DFT results

Crystal, Symmetry, Case, Method, Remark, Result
film of Pt on InAs(100), -, -, r2SCAN with HSE06 band edges, this method failed a lab check: a barrier's change between two contacts on one III–V crystal; this method failed a lab check: a barrier's change between two nitrides or other such compounds on Si or Ge, Schottky barrier Φ_n -0.406 eV; Schottky barrier Φ_p 0.655 eV
rhombohedral Ga3O3(PO4), R3m, (11-20) surface plane, r2SCAN, -, γ_surf 2.0 J/m²
Ba3GeO(010) covered by Ca(100), -, -, r2SCAN+rVV10, -, minimum interfacial distance 2.25 Å; interface dipole potential 1.41 eV
Fd-3m TiW(110) [bcc (110)] on Fd-3m SrPd2(110), -, -, r2SCAN+rVV10, -, work of interfacial separation 3.42 J/m²; minimum interfacial distance 2.38 Å; contact potential difference Φ(TiW) − Φ(SrPd2) 0.777 eV
cubic SrZrO3(100) covered by SrTe(100), -, -, r2SCAN+rVV10, -, work of interfacial separation 0.762 J/m²; minimum interfacial distance 2.57 Å; interface dipole potential 0.650 eV
P-3m1 Sc2C(01-11) on P-421m BaS3(100), -, -, r2SCAN+rVV10 with HSE06 band edges, this method failed a lab check: a barrier's change between two metals on one substrate, Schottky barrier Φ_n 1.14 eV; Schottky barrier Φ_p 1.31 eV
P63/mmc AlTi4N3(0001) on I4/mmm La2O2Te(101), -, -, r2SCAN+rVV10 with HSE06 band edges, this method failed a lab check: a barrier's change between two metals on one substrate, Schottky barrier Φ_n 0.665 eV; Schottky barrier Φ_p 1.95 eV
Fm-3m MgSe(100) on Pm-3m SrTiO3(100), -, -, r2SCAN+rVV10, -, work of interfacial separation 1.27 J/m²; minimum interfacial distance 2.20 Å; interface dipole potential 3.34 eV
orthorhombic yttrium scandate, Pnma, -, r2SCAN, -, work of adhesion at the interface with Ag(001) calculated with the r2SCAN functional 0.59 J/m²; r2SCAN interface energy with Ag(001) 1.84 J/m²; wetting ratio W_ad/2γ with Ag(001) (r²SCAN) 0.30
Fd-3m Si(110) on Ia-3 Y2O3(110), -, -, r2SCAN+rVV10, -, work of interfacial separation 1.99 J/m²; minimum interfacial distance 1.68 Å; interface dipole potential 2.87 eV
ZnTe/ZnS1−xTex (x = 0.6875) heterojunction on a (001) InP substrate, -, -, HSE06+SOC, -, CBO (ZnS0.3125Te0.6875 − ZnTe) -0.573 eV; VBO (ZnTe − ZnS0.3125Te0.6875) 0.304 eV; calculated energy gap of ZnTe 2.02 eV; calculated energy gap of ZnS0.3125Te0.6875 1.75 eV
CaZrO3(100) covered by PtSn(10-10), -, -, r2SCAN+rVV10, -, minimum interfacial distance 2.09 Å; interface dipole potential 1.04 eV